DFT results

At the r2SCAN+rVV10 level, a surface Hf atom (bonded to 6 O, and to N of the adsorbate; 1.8 Å below the adsorbate-free surface's top heavy atom) beside intact adsorbed BuNH2 on hydroxylated monoclinic HfO2(-111), with 2.3 terminal OH and 2.3 bridging OH per nm² (coverage 0.76 per nm²) shows a shortest bond length Hf-O of 2.07 Å, a longest bond length Hf-O of 2.25 Å and a bond length Hf-N (to the adsorbate) of 2.36 Å.